First-principles data

When C17H17NO3 (P21/m) is calculated with r2SCAN+rVV10, the electron DOS effective mass is 9.2 mₑ, the Nc at room temperature is 7e+20 cm⁻³, the energy separation to the next conduction band is 0.00 eV, the valence-band hole effective mass is 3.3 mₑ, the density-of-states mass md* for holes is 3.9 mₑ and the effective density of states for holes at room temperature is 2e+20 cm⁻³.